Relaxed structures from a DFT study of one Cs atom on free-standing monolayer 1H-WS2 with O in place of one S of the upper face

They can include metastable forms and reference structures, such as a clean host or a free molecule. Learned potentials proposed many of the starting structures, and made any amorphous part.

A slab (CsOS53W27, net moment 1 μB), relaxed in r2SCAN+rVV10:
82
Lattice="14.2655 8.2362 0 -14.2655 8.2362 0 0 0 17" pbc="T T F"
S -0.003 0.013 5.43
S -1.601 2.748 5.572
S 1.596 2.749 5.573
S -4.765 2.758 5.612
S 4.759 2.758 5.612
S -9.504 5.498 5.603
S -6.342 5.5 5.623
S -3.175 5.494 5.617
S -0.003 5.502 5.601
S 3.17 5.494 5.616
S 6.336 5.5 5.623
S 9.498 5.498 5.603
S -7.926 8.248 5.619
S -4.758 8.244 5.628
S -1.594 8.237 5.62
S 1.589 8.237 5.619
S 4.752 8.244 5.628
S 7.92 8.248 5.619
S -11.093 8.26 5.572
S 11.087 8.26 5.572
S -6.343 10.988 5.624
S -3.172 10.988 5.618
S -0.003 10.979 5.612
S 3.167 10.988 5.618
S 6.338 10.989 5.625
S -1.584 13.729 5.578
S 1.578 13.729 5.578
W -1.53 0.889 7.082
W 1.524 0.889 7.082
W -0.003 3.648 7.136
W -11.103 6.432 7.136
W 11.098 6.432 7.136
W -0.003 14.731 7.079
W -6.342 3.669 7.182
W -3.165 3.652 7.165
W 3.16 3.653 7.165
W 6.336 3.67 7.182
W -7.932 6.417 7.177
W -4.755 6.409 7.185
W -1.587 6.4 7.174
W 1.582 6.4 7.174
W 4.749 6.409 7.185
W 7.927 6.417 7.177
W -0.003 9.145 7.174
W -9.528 9.162 7.167
W -6.345 9.16 7.186
W -3.171 9.161 7.185
W 3.165 9.161 7.185
W 6.339 9.16 7.186
W 9.522 9.162 7.167
W -4.754 11.911 7.178
W -1.584 11.913 7.162
W 1.578 11.914 7.162
W 4.748 11.911 7.178
O -0.003 0.011 8.162
S -4.745 2.748 8.732
S -1.555 2.685 8.691
S 1.55 2.685 8.69
S 4.739 2.748 8.732
S -9.536 5.518 8.723
S -6.347 5.5 8.742
S -3.163 5.476 8.736
S -0.003 5.464 8.721
S 3.158 5.476 8.736
S 6.342 5.5 8.742
S 9.529 5.518 8.723
S -7.946 8.248 8.737
S -4.758 8.243 8.745
S -1.587 8.23 8.738
S 1.581 8.23 8.738
S 4.751 8.243 8.745
S 7.941 8.247 8.737
S -11.17 8.255 8.693
S 11.164 8.255 8.693
S -6.341 10.994 8.742
S -3.162 11.005 8.738
S -0.003 10.986 8.715
S 3.157 11.004 8.738
S 6.336 10.994 8.742
S -1.557 13.803 8.679
S 1.551 13.804 8.679
Cs -0.004 12.804 11.57

A slab (CsOS53W27, net moment 1 μB), relaxed in r2SCAN+rVV10:
82
Lattice="14.2655 8.2362 0 -14.2655 8.2362 0 0 0 17" pbc="T T F"
S -0.001 0.02 5.752
S -4.766 2.771 5.941
S -1.601 2.772 5.899
S 1.598 2.772 5.899
S 4.764 2.771 5.941
S -9.503 5.508 5.931
S -3.176 5.512 5.949
S -0.001 5.52 5.932
S 3.174 5.511 5.949
S 9.501 5.508 5.931
S -11.084 8.27 5.899
S -7.925 8.263 5.947
S 7.923 8.263 5.947
S 11.082 8.269 5.899
S -3.169 11 5.948
S -0.001 10.993 5.943
S 3.166 11 5.948
S -1.581 13.734 5.896
S 1.579 13.733 5.896
S -6.34 5.515 5.953
S 6.337 5.515 5.953
S -4.756 8.257 5.958
S -1.587 8.258 5.954
S 1.585 8.258 5.954
S 4.754 8.257 5.958
S -6.338 11.002 5.953
S 6.336 11.002 5.953
W -1.533 0.906 7.395
W 1.53 0.906 7.395
W -0.001 14.722 7.395
W -6.343 3.683 7.511
W -3.169 3.668 7.496
W -0.001 3.665 7.463
W 3.167 3.668 7.496
W 6.341 3.683 7.512
W -11.111 6.434 7.461
W -7.933 6.433 7.505
W -4.756 6.425 7.516
W -1.584 6.42 7.506
W 1.582 6.42 7.506
W 4.753 6.425 7.516
W 7.93 6.432 7.505
W 11.109 6.434 7.462
W -9.523 9.177 7.494
W -6.344 9.174 7.516
W -3.169 9.175 7.516
W -0.001 9.171 7.513
W 3.167 9.175 7.516
W 6.342 9.174 7.516
W 9.52 9.177 7.494
W -4.749 11.924 7.506
W -1.577 11.931 7.495
W 1.575 11.931 7.495
W 4.747 11.924 7.505
O -0.001 0.018 8.474
S -1.553 2.701 9.016
S 1.551 2.701 9.017
S -9.538 5.528 9.049
S 9.536 5.528 9.05
S -11.17 8.262 9.014
S 11.167 8.263 9.014
S -1.545 13.813 9.017
S 1.543 13.813 9.017
S -4.748 2.76 9.062
S 4.745 2.76 9.062
S -6.348 5.515 9.071
S -3.165 5.494 9.066
S -0.001 5.48 9.051
S 3.162 5.494 9.066
S 6.346 5.515 9.071
S -7.946 8.261 9.067
S -4.756 8.257 9.076
S -1.584 8.251 9.072
S 1.581 8.251 9.072
S 4.754 8.257 9.076
S 7.944 8.262 9.067
S -6.335 11.009 9.071
S -3.159 11.02 9.066
S -0.001 11.015 9.062
S 3.157 11.02 9.066
S 6.332 11.009 9.071
Cs 0.001 0.033 11.248

A slab (CsOS53W27, net moment 1 μB), relaxed in r2SCAN+rVV10:
82
Lattice="14.2655 8.2362 0 -14.2655 8.2362 0 0 0 17" pbc="T T F"
Cs 11.072 10.078 5.491
S 0.01 16.464 8.194
S 1.608 2.738 8.34
S -11.086 8.245 8.337
S -1.569 13.707 8.34
S 1.58 13.711 8.337
S -1.578 2.745 8.358
S -6.339 5.492 8.388
S -3.167 5.486 8.382
S 0.011 5.493 8.371
S 3.18 5.485 8.383
S 6.344 5.485 8.388
S -7.923 8.235 8.381
S -4.75 8.231 8.392
S -1.58 8.232 8.388
S 1.593 8.231 8.387
S 4.76 8.231 8.392
S 7.929 8.232 8.382
S 11.097 8.227 8.358
S -9.497 10.979 8.377
S -6.334 10.974 8.387
S -3.163 10.972 8.383
S 0.006 10.967 8.377
S 3.17 10.976 8.381
S 6.337 10.976 8.388
S 9.497 10.987 8.391
S -4.753 13.713 8.371
S 4.763 13.72 8.367
W -12.731 9.114 9.847
W 0.005 14.701 9.847
W -3.161 3.647 9.935
W 0.02 3.641 9.909
W 3.171 3.641 9.931
W -7.932 6.407 9.94
W -4.75 6.398 9.949
W -1.576 6.394 9.941
W 1.591 6.395 9.941
W 4.76 6.398 9.949
W 7.938 6.401 9.941
W -9.522 9.147 9.929
W -6.34 9.145 9.949
W -3.163 9.147 9.949
W 0.007 9.146 9.946
W 6.348 9.147 9.949
W 9.524 9.146 9.935
W 12.754 9.106 9.853
W 3.173 9.151 9.949
W -7.919 11.89 9.946
W -4.745 11.893 9.941
W -1.57 11.902 9.931
W 1.581 11.905 9.929
W 4.749 11.898 9.94
W 7.919 11.898 9.949
W -3.145 14.631 9.909
W 3.157 14.647 9.901
O 0.01 16.464 10.92
S -1.545 2.676 11.455
S 1.565 2.671 11.461
S -6.346 5.492 11.507
S -3.157 5.469 11.502
S 0.01 5.457 11.49
S 3.17 5.468 11.502
S 6.351 5.485 11.505
S -11.165 8.238 11.455
S -7.944 8.234 11.501
S -4.75 8.23 11.509
S -1.577 8.226 11.505
S 1.589 8.226 11.506
S 4.761 8.231 11.509
S 7.948 8.232 11.502
S 11.174 8.233 11.455
S -9.515 10.967 11.497
S -6.332 10.979 11.506
S -3.153 10.99 11.502
S 0.008 10.989 11.497
S 3.161 10.995 11.501
S 6.334 10.982 11.507
S 9.524 10.971 11.497
S -4.723 13.732 11.49
S 4.73 13.739 11.487
S -1.533 13.778 11.461
S 1.547 13.783 11.455

A slab (CsOS53W27, net moment 1 μB), relaxed in r2SCAN+rVV10:
82
Lattice="14.2655 8.2362 0 -14.2655 8.2362 0 0 0 17" pbc="T T F"
Cs -0.001 3.655 5.5
S -0.002 16.462 8.184
S -1.617 2.726 8.345
S 1.611 2.725 8.345
S -11.095 8.238 8.332
S 11.089 8.238 8.333
S -1.582 13.708 8.329
S 1.576 13.708 8.329
S -6.348 5.487 8.379
S -3.18 5.485 8.372
S -0.003 5.507 8.372
S 3.174 5.485 8.372
S 6.342 5.487 8.379
S -7.93 8.234 8.375
S -4.761 8.234 8.383
S -1.593 8.234 8.38
S 1.588 8.233 8.379
S 4.756 8.234 8.383
S 7.924 8.234 8.375
S -9.503 10.98 8.371
S -6.342 10.975 8.379
S -3.171 10.975 8.373
S -0.003 10.968 8.367
S 3.165 10.975 8.372
S 6.336 10.974 8.379
S 9.497 10.98 8.371
S -4.761 13.718 8.36
S 4.756 13.718 8.36
W -12.743 9.098 9.842
W 12.738 9.097 9.842
W -0.003 14.7 9.836
W -3.176 3.647 9.925
W -0.002 3.635 9.894
W 3.169 3.647 9.925
W -7.939 6.403 9.933
W -4.76 6.399 9.94
W -1.597 6.397 9.934
W 1.591 6.397 9.934
W 4.754 6.399 9.939
W 7.933 6.403 9.933
W -9.532 9.146 9.924
W -6.349 9.148 9.941
W -0.003 9.146 9.936
W 6.343 9.148 9.941
W 9.525 9.147 9.924
W -3.173 9.151 9.94
W 3.167 9.151 9.94
W -7.925 11.891 9.938
W -4.752 11.896 9.932
W -1.579 11.901 9.92
W 1.573 11.901 9.92
W 4.746 11.896 9.932
W 7.92 11.891 9.938
W -3.156 14.644 9.895
W 3.151 14.645 9.894
O -0.002 16.46 10.915
S -1.558 2.67 11.443
S 1.552 2.67 11.444
S -1.545 13.778 11.446
S 1.539 13.778 11.446
S -6.353 5.488 11.497
S -3.17 5.469 11.495
S -0.003 5.457 11.473
S 3.163 5.469 11.495
S 6.347 5.487 11.497
S -11.174 8.232 11.452
S -7.95 8.232 11.493
S -4.76 8.233 11.5
S -1.589 8.227 11.497
S 1.583 8.226 11.497
S 4.755 8.233 11.5
S 7.944 8.233 11.493
S 11.168 8.232 11.451
S -9.523 10.97 11.49
S -6.339 10.981 11.498
S -3.16 10.992 11.493
S -0.002 10.99 11.487
S 3.154 10.993 11.493
S 6.333 10.98 11.498
S 9.517 10.971 11.49
S -4.729 13.737 11.48
S 4.723 13.737 11.48

A slab (CsOS53W27, net moment 1 μB), relaxed in r2SCAN+rVV10:
82
Lattice="14.2655 8.2362 0 -14.2655 8.2362 0 0 0 17" pbc="T T F"
Cs 12.412 7.165 5.469
S 0.016 0.01 8.218
S -1.593 2.749 8.361
S 1.608 2.749 8.355
S -4.761 2.758 8.4
S 4.769 2.754 8.395
S -9.5 5.492 8.389
S -6.337 5.498 8.409
S -3.168 5.492 8.404
S 0.006 5.5 8.388
S 3.178 5.495 8.401
S 6.345 5.497 8.406
S 9.513 5.493 8.388
S -7.918 8.242 8.401
S -4.749 8.238 8.412
S -1.582 8.236 8.409
S 1.592 8.237 8.408
S 4.759 8.242 8.412
S 7.925 8.247 8.406
S -11.081 8.254 8.355
S 11.086 8.263 8.381
S -6.334 10.983 8.407
S -3.161 10.977 8.405
S 0.007 10.971 8.4
S 3.171 10.984 8.404
S 6.342 10.985 8.409
S -1.568 13.706 8.381
S 1.584 13.719 8.362
W -1.517 0.89 9.873
W 1.544 0.892 9.866
W 0.011 3.645 9.921
W 3.169 3.651 9.948
W -11.104 6.424 9.922
W 11.115 6.418 9.93
W -9.52 9.157 9.948
W 0.012 14.715 9.873
W -6.338 3.667 9.968
W -3.161 3.651 9.951
W 6.347 3.665 9.963
W -7.929 6.414 9.96
W -4.749 6.405 9.971
W -1.58 6.4 9.961
W 1.589 6.4 9.96
W 4.759 6.407 9.968
W 7.937 6.413 9.96
W -6.338 9.154 9.969
W -3.163 9.153 9.971
W 0.006 9.151 9.967
W 3.172 9.158 9.97
W 6.345 9.157 9.971
W 9.52 9.165 9.959
W -4.744 11.904 9.96
W -1.569 11.898 9.959
W 1.581 11.91 9.951
W 4.752 11.905 9.961
O 0.013 0.009 10.935
S -4.74 2.749 11.522
S -1.547 2.685 11.476
S 1.563 2.683 11.476
S 4.75 2.744 11.514
S -9.533 5.513 11.507
S -6.345 5.498 11.527
S -3.157 5.474 11.523
S 0.007 5.462 11.507
S 3.168 5.475 11.52
S 6.351 5.495 11.524
S 9.543 5.51 11.508
S -11.162 8.249 11.477
S -7.941 8.243 11.52
S -4.751 8.239 11.531
S -1.579 8.23 11.527
S 1.589 8.23 11.527
S 4.759 8.24 11.53
S 7.944 8.242 11.524
S 11.173 8.249 11.479
S -6.332 10.99 11.524
S -3.156 10.995 11.525
S 0.01 10.994 11.522
S 3.162 11.002 11.523
S 6.338 10.991 11.527
S -1.536 13.788 11.478
S 1.551 13.791 11.476

A slab (CsOS53W27, net moment 1 μB), relaxed in r2SCAN+rVV10:
82
Lattice="14.2655 8.2362 0 -14.2655 8.2362 0 0 0 17" pbc="T T F"
Cs -0.012 2.145 5.469
S 0.001 16.457 8.219
S -1.615 2.744 8.383
S 1.612 2.741 8.379
S -6.345 5.491 8.409
S -3.18 5.488 8.404
S -0.001 5.492 8.388
S 3.177 5.488 8.406
S 6.341 5.489 8.41
S -11.09 8.244 8.36
S -7.927 8.236 8.405
S -4.758 8.234 8.413
S -1.59 8.233 8.407
S 1.587 8.23 8.407
S 4.757 8.233 8.413
S 7.925 8.236 8.405
S 11.088 8.242 8.363
S -9.499 10.982 8.402
S -6.339 10.978 8.409
S -3.17 10.975 8.402
S 0 10.967 8.395
S 3.168 10.975 8.401
S 6.336 10.976 8.409
S 9.497 10.984 8.4
S -4.759 13.72 8.39
S -1.579 13.709 8.358
S 1.576 13.707 8.358
S 4.76 13.719 8.389
W 0.002 3.641 9.93
W -12.736 9.107 9.873
W 12.737 9.106 9.874
W -1.576 11.903 9.949
W 1.576 11.902 9.948
W -3.151 14.644 9.923
W 3.152 14.645 9.922
W -0.002 14.693 9.868
W 3.172 3.648 9.959
W -3.181 3.651 9.958
W -7.936 6.406 9.962
W -4.758 6.402 9.971
W -1.588 6.395 9.96
W 1.584 6.394 9.96
W 4.757 6.401 9.971
W 7.934 6.405 9.962
W -9.527 9.147 9.953
W -6.345 9.149 9.971
W -3.17 9.15 9.969
W 0 9.146 9.964
W 3.168 9.15 9.969
W 6.343 9.148 9.971
W 9.522 9.153 9.953
W -7.922 11.894 9.969
W -4.749 11.898 9.962
W 4.746 11.897 9.961
W 7.921 11.894 9.968
O 0.002 16.461 10.937
S -1.56 2.676 11.476
S 1.555 2.673 11.48
S -6.351 5.491 11.527
S -3.167 5.473 11.526
S -0.001 5.457 11.507
S 3.163 5.474 11.525
S 6.348 5.489 11.529
S -11.17 8.235 11.479
S -7.948 8.234 11.523
S -4.756 8.234 11.531
S -1.584 8.227 11.524
S 1.582 8.225 11.525
S 4.756 8.234 11.531
S 7.945 8.236 11.523
S 11.167 8.236 11.478
S -9.517 10.969 11.522
S -6.334 10.984 11.528
S -3.158 10.993 11.521
S 0.001 10.989 11.515
S 3.155 10.993 11.521
S 6.331 10.983 11.527
S 9.515 10.972 11.523
S -4.725 13.739 11.508
S 4.726 13.737 11.508
S -1.542 13.78 11.478
S 1.541 13.778 11.475

A slab (CsOS53W27, net moment 1 μB), relaxed in r2SCAN+rVV10:
82
Lattice="14.2655 8.2362 0 -14.2655 8.2362 0 0 0 17" pbc="T T F"
Cs -3.229 3.701 5.502
S -0.001 16.458 8.182
S -1.585 2.726 8.339
S 1.597 2.734 8.327
S -11.096 8.242 8.325
S 11.089 8.237 8.325
S -1.577 13.707 8.324
S 1.572 13.71 8.323
S -6.346 5.488 8.372
S -3.176 5.5 8.383
S 0.001 5.489 8.354
S 3.173 5.482 8.369
S 6.335 5.484 8.373
S -7.933 8.235 8.368
S -4.761 8.233 8.38
S -1.586 8.233 8.377
S 1.585 8.232 8.374
S 4.752 8.229 8.379
S 7.921 8.227 8.37
S -9.507 10.978 8.362
S -6.343 10.974 8.374
S -3.171 10.973 8.37
S -0.003 10.968 8.364
S 3.163 10.974 8.369
S 6.33 10.974 8.375
S 9.486 10.968 8.377
S -4.764 13.713 8.354
S 4.752 13.718 8.354
W -12.744 9.109 9.835
W 12.74 9.097 9.837
W -0.002 14.699 9.833
W -3.167 3.639 9.917
W 0.006 3.637 9.893
W 3.162 3.638 9.917
W -7.94 6.404 9.924
W -4.767 6.402 9.939
W -1.576 6.396 9.931
W 1.583 6.393 9.926
W 4.752 6.396 9.935
W 7.928 6.399 9.927
W -9.531 9.147 9.915
W -6.35 9.146 9.936
W -3.172 9.148 9.937
W -0.001 9.147 9.933
W 3.166 9.149 9.935
W 6.341 9.143 9.936
W 9.522 9.133 9.919
W -7.929 11.889 9.931
W -4.752 11.893 9.927
W -1.579 11.903 9.917
W 1.573 11.905 9.917
W 4.742 11.897 9.926
W 7.912 11.895 9.935
W -3.155 14.639 9.887
W 3.147 14.644 9.888
O -0.004 16.459 10.909
S -1.555 2.67 11.439
S 1.553 2.671 11.445
S -11.173 8.235 11.442
S 11.166 8.229 11.444
S -1.545 13.779 11.443
S 1.539 13.782 11.444
S -6.355 5.488 11.494
S -3.166 5.467 11.483
S 0.003 5.453 11.476
S 3.161 5.466 11.487
S 6.342 5.484 11.492
S -7.953 8.233 11.487
S -4.762 8.231 11.498
S -1.583 8.227 11.494
S 1.582 8.225 11.492
S 4.752 8.228 11.496
S 7.942 8.227 11.489
S -9.526 10.966 11.483
S -6.34 10.98 11.492
S -3.161 10.992 11.488
S -0.003 10.99 11.484
S 3.154 10.993 11.488
S 6.328 10.98 11.493
S 9.517 10.964 11.478
S -4.731 13.732 11.473
S 4.722 13.737 11.473

A slab (CsOS53W27, net moment 1 μB), relaxed in r2SCAN+rVV10:
82
Lattice="14.2655 8.2362 0 -14.2655 8.2362 0 0 0 17" pbc="T T F"
Cs -1.587 4.645 5.497
S 0.009 16.463 8.186
S -1.593 2.726 8.345
S 1.605 2.736 8.33
S -11.088 8.246 8.328
S 11.098 8.239 8.332
S -1.571 13.714 8.329
S 1.582 13.713 8.328
S -4.758 2.746 8.367
S -9.502 5.487 8.358
S -6.341 5.494 8.38
S -3.181 5.493 8.39
S 0.02 5.501 8.376
S 3.183 5.49 8.375
S 6.347 5.49 8.378
S -7.925 8.238 8.374
S -4.755 8.239 8.384
S -1.582 8.238 8.378
S 1.598 8.237 8.379
S 4.765 8.236 8.383
S 7.932 8.236 8.373
S -9.499 10.984 8.369
S -6.336 10.981 8.378
S -3.163 10.979 8.373
S 0.008 10.973 8.367
S 3.175 10.981 8.372
S 6.344 10.978 8.378
S -4.753 13.721 8.359
W -12.734 9.111 9.838
W 12.749 9.1 9.842
W 0.006 14.704 9.837
W -3.165 3.641 9.925
W 0.012 3.634 9.898
W 3.168 3.645 9.922
W -6.336 3.659 9.936
W -11.107 6.414 9.892
W -7.933 6.409 9.931
W -4.76 6.409 9.945
W -1.579 6.403 9.936
W 1.602 6.403 9.937
W 4.763 6.402 9.941
W 7.94 6.406 9.931
W -9.525 9.149 9.921
W -6.343 9.152 9.94
W -3.166 9.154 9.939
W 0.009 9.151 9.935
W 3.177 9.156 9.94
W 6.352 9.15 9.94
W 9.532 9.15 9.921
W -7.921 11.896 9.937
W -4.745 11.9 9.931
W -1.57 11.907 9.92
W 1.583 11.908 9.919
W 4.754 11.901 9.931
W -3.146 14.645 9.894
O 0.009 16.464 10.914
S -1.549 2.671 11.446
S 1.56 2.672 11.449
S -11.167 8.239 11.448
S 11.173 8.234 11.449
S -1.536 13.784 11.448
S 1.548 13.784 11.446
S -4.739 2.735 11.488
S -9.534 5.505 11.478
S -6.349 5.492 11.498
S -3.161 5.471 11.492
S 0.01 5.459 11.477
S 3.173 5.471 11.495
S 6.354 5.49 11.497
S -7.945 8.238 11.492
S -4.753 8.24 11.503
S -1.578 8.233 11.496
S 1.592 8.233 11.499
S 4.765 8.236 11.501
S 7.953 8.237 11.492
S -9.518 10.972 11.487
S -6.333 10.987 11.497
S -3.153 10.996 11.491
S 0.008 10.995 11.486
S 3.164 10.999 11.492
S 6.341 10.985 11.496
S -4.721 13.74 11.479
